Calculated properties

Formula, Space group, Case, Functional, Work function [eV]
YRhPdIn, F-43m, "(110) surface plane, film 4.7 angstroms in thickness", DFT (r2SCAN), 3.46